Computed values

formula, space group, theory, transverse speed of sound in a polycrystal [km/s], elastic Debye temperature [K]
Na6Al2AsP3, Cm, DFT (PBEsol), 2.632, 307.9